First-principles data

r²SCAN predicts that ordered Cd0.6Hg0.4Se0.4Te0.6(010) (space group Cm, #8) (film 9.0 angstroms in thickness) has an ionization potential of 5.56 eV.